Crystal	Space group	Functional	V/N [Å³/atom]
MoSiP	P4/nmm	r2SCAN	14.2